First-principles data

otherwise adsorbate-free Si(001)(2×1), band of the wag of SiH2 bonded to Ge and Si (one mode per cell) at the reacting site before the step SiH2* → SiH* + H* (bridging neighbouring atoms of two dimers in one row (Si and Ge)), cell covering 2.4 square nanometres / r2SCAN+rVV10 (remark: not checked against measurements; this method's intensities are noisy on Si and Ge, and weak ones by twofold or more) / infrared intensity (per cell, field normal to the surface): 0.4 km/mol
β-Si3N4(0001) with 6.0 NH2 and 6.0 NH per nm², band of the N-H stretch of hydrogen-bonded NH bonded to two Si (the higher in wavenumber of 2 such; one mode per cell) at the reacting site after the step N-H* + Si(nPr)Cl3 → N-Si(nPr)Cl2* + HCl, 1.5 nm² cell / rev-vdW-DF2 (remark: not checked against measurements; the product may have lower forms) / infrared intensity (per cell, field normal to the surface): 22 km/mol
α-cristobalite SiO2(101) with 4.9 single silanols per nm², band of the bend of NH bonded to Hf and N (mixed with the Hf-N stretch of NH bonded to Hf and N; the lower in wavenumber of 2 such; one mode per cell) at the reacting site after the step O-HfCl3* + N2H4 → O-HfCl2(NHNH2)* + HCl (earlier: HfCl4 binds at O-H and loses Cl as HCl), 1.6 nm² cell / r2SCAN+rVV10 (remark: not checked against measurements; the product may have lower forms; less sure, as it couples to atoms that were held) / infrared intensity (per cell, field normal to the surface): 2.5 km/mol
hydroxyl-covered (0001) face of alpha-Al$_2$O$_3$ with 15.3 bridged OH groups/nm², band of the O-H stretch of OH bonded to two Al (the higher in wavenumber of 2 such; 7 modes per cell), cell covering 1.4 square nanometres / DFT-PBEsol (remark: not checked against measurements) / infrared intensity (per cell, field normal to the surface): 86 km/mol
hydroxylated m-HfO$_2$($\bar{1}$11) with 2.3 terminal and 2.3 bridging OH groups per nm², band of the bend of OH bonded to Hf (the higher in wavenumber of 2 such; one mode per cell) at the reacting site after the step O-H* + HfI4 → O-HfI3* + HI, cell covering 1.3 square nanometres / r2SCAN+rVV10 (remark: not checked against measurements; the product may have lower forms) / infrared intensity (per cell, field normal to the surface): 0.7 km/mol